Simulation summary

Within r2SCAN, PtAl3 in Pm-3m is found to have a density of states within about 0.2 eV of the Fermi level of 0.424 states/eV per atom and a mean Fermi velocity of 6.828 10⁵ m/s.
Within WC, PdInAu in R-3m is found to have a density of states within about 0.2 eV of the Fermi level of 0.353 states/eV per atom.
PtHf in Cmcm (same cell size and shape as TiPt) was studied in HISS, where its density of states within about 0.2 eV of the Fermi level equals 0.352 states/eV per atom and its mean Fermi velocity equals 4.312 10⁵ m/s.
AlAg5 in P4/mmm (at a pressure of 3 GPa) was studied in r2SCAN, where its density of states within about 0.2 eV of the Fermi level equals 0.268 states/eV per atom.
Within TM, Cu3Si2 in R-3m (+3.38% [0001]/[1-100] shear strain) is found to have a density of states within about 0.2 eV of the Fermi level of 0.269 states/eV per atom.
Sr2MnO2Cl2 in I4/mmm was studied in PBEsol, where its density of states within about 0.2 eV of the Fermi level equals 0.323 states/eV per atom, its spin polarisation near the Fermi level equals -71.73 %, its shear modulus (Hill average) equals 33.39 GPa, its Young's modulus (Hill average) equals 83.25 GPa, its elastic constant C11 equals 112.5 GPa and its elastic constant C12 equals 38.84 GPa.
Within r2SCAN-L, Nb4B2SnGe in P-6m2 is found to have a density of states within about 0.2 eV of the Fermi level of 0.506 states/eV per atom.
SrZrSb in I4/mmm was studied in LDA, where its density of states within about 0.2 eV of the Fermi level equals 0.984 states/eV per atom.